First-principles data

hexagonal calcium platinum silicide CaPt2Si (P6222) by DFT-r2SCAN → lightness in the CIE L*a*b* color space 71, CIELAB a* (+ red, − green) 1, color parameter b* -5, metric chroma C*_ab 5
orthorhombic thallium iron fluoride TlFeF3 (Cmmm) by r2SCAN+U → dE_g/dP -15.7 meV/GPa, calculated derivative of the band gap with respect to ln V 1.27 eV, calculated derivative of the smallest direct gap with respect to ln V 1.28 eV, relative change in magnetic moment per unit volumetric strain, (dM/M)/(dV/V) 0.06, hydrostatic bulk modulus 81.0 GPa
orthorhombic intermetallic VFe2Rh3 (Cmmm) by DFT-r2SCAN → ħω_p 4.06 eV, Fermi velocity v_F (rms) 3.47 ×10⁵ m/s, ρ_0 × λ 12.1 ×10⁻¹⁶ Ω m², lowest Drude plasma frequency 3.68 eV, highest plasma frequency ω_p in any direction 4.72 eV, electrical resistivity times electron mean free path (ρ·λ) for transport along the best axis 9.08 ×10⁻¹⁶ Ω m²
rhombohedral intermetallic Ti6MoAl (R-3m) by DFT-r2SCAN → electronic density of states at the Fermi level N(E_F) 0.92 per eV per atom
monoclinic niobium vanadium carbide Nb2VC2 (C2/m) by DFT-r2SCAN → imaginary part of the interband dielectric function at 0.5 eV 57, imaginary part of the interband dielectric function at 0.75 eV 38, imaginary part of the interband dielectric function at 1 eV 35, imaginary part of the interband dielectric function at 1.25 eV 32, imaginary part of the interband dielectric function at 1.5 eV 25, imaginary part of the interband dielectric function at 2 eV 20
monoclinic CsK2LaV2O8 (P21/m) by DFT-r2SCAN → volume per atom 17.0 Å^3/atom
monoclinic intermetallic La2Ir2In3 (C2/m) by DFT-r2SCAN → unscreened intraband plasma energy 3.67 eV, unscreened plasma energy (minimum over polarisation directions) 2.78 eV, ħω of the lowest plasmon 12.53 eV, solar absorptivity of the opaque material 45 %, fraction of daylight transmitted by a 10-nm-thick film 24 %, spectral width of the hyperbolic regime 0.00 eV
Sr3GeSe4 (Pmm2) by r2SCAN+rVV10 → mean Bader effective charge Q_B of Sr 1.50 e, mean Bader effective charge Q_B of Ge 0.71 e, mean Bader effective charge Q_B of Se -1.30 e
orthorhombic intermetallic Ca6PtAg (Amm2) by DFT-r2SCAN → spectral width of the hyperbolic regime 0.00 eV, mean imaginary dielectric constant ε₂ due to interband transitions at wavelengths of 800 to 2500 nm 32
orthorhombic CuAsS2 (Pnma) by r2SCAN with spin–orbit coupling → valence-band spin splitting 0.00 meV, valence-band spin-splitting constant 0.00 eV Å, spin splitting of the conduction band 0.00 meV, linear spin-splitting coefficient of the conduction band 0.00 eV Å
cubic radium cerium uranium oxide Ra2CeUO6 (Fm-3m) by r2SCAN+U → mean Bader effective charge Q_B of Ra 1.62 e, mean Bader effective charge Q_B of Ce 2.08 e, mean Bader effective charge Q_B of U 2.76 e, mean Bader effective charge Q_B of O -1.35 e
triclinic C6H4BClFIO2 (P-1) by r2SCAN+rVV10 → average Bader volume of F 15.2 Å³